- cassiterite (SnO2), biaxially strained by +2% in the (110) plane: rigid-ion Morse (force field) lowest optical phonon at the zone centre (negative if imaginary) 166.2 cm⁻¹
- Ga2AlAs2Sb (space group Imm2): r²SCAN lattice constant a 4.128 Å, lattice constant b 4.131 Å, lattice constant c 17.48 Å, density 4.880 g/cm³, mean distance to the nearest neighbour 2.503 Å, shortest distance from Ga to its first shell of neighbours 2.482 Å
- Ba2GaSbO6 (space group P4/mmm, No. 123): vdW-DF-cx theoretical band gap 0.0 eV
- Ga5AlP3As3 (space group Pm, No. 6), (010) plane strained biaxially by +3.6%, remaining dimensions unchanged: GGA-PBE mean distance to the nearest neighbour 2.466 Å, shortest distance from As to its first shell of neighbours 2.503 Å, longest distance from As to its first shell of neighbours 2.569 Å
- GeAsSe, ultrathin sheet, ε_biax = +2% in plane: HSE06+D3(BJ) ionization potential 6.2 eV
- SnS2 (tin sulfide), ultrathin sheet: WC theoretical band gap 1.5 eV
- Sc2In3Al3N8 (scandium indium aluminum nitride) (space group Cmm2, No. 35), +0.75% shear, axes [100] and [001]: GGA-PBE mean distance to the nearest neighbour 2.016 Å, shortest distance from In to its first shell of neighbours 2.163 Å, longest distance from In to its first shell of neighbours 2.187 Å
- ordered Ge0.6Si0.4 (space group R-3m, No. 166): Tersoff (force field) volume 22 Å³/atom
- intermetallic LaAuCdCu (space group F-43m, No. 216): vdW-DF-cx theoretical band gap 0.0 eV
- ScInO3 (space group Cm): r²SCAN formation energy -2.8 eV/atom
- Li2CuTeS3I (space group Cm), +2% biaxial strain in the (010) plane, other dimensions held: PBE+D3 theoretical band gap 1.0 eV
- Co3NiSi4 (cobalt nickel silicide) (space group R3, No. 146), external pressure of 4 GPa: GGA-PBE volume 11 Å³/atom
- ZnTe (space group P6422): DFT-LDA lowest optical phonon at the zone centre (negative if imaginary) 33.54 cm⁻¹
- intermetallic Ti2Mo4Co7 (space group R3m, No. 160): GGA-PBE (remark: doubtful: it includes the strain energy of another functional's geometry) formation energy -0.1 eV/atom
- rhombohedral BaTiO3: r²SCAN theoretical band gap 3.0 eV [measured: BaTiO3 (perovskite, P4mm): band gap 3.3 eV (approximate)]
- ZrSn2O (zirconium tin oxide) (space group Cmmm, No. 65): AM05 density of states within about 0.2 eV of the Fermi level 0.375 states/eV per atom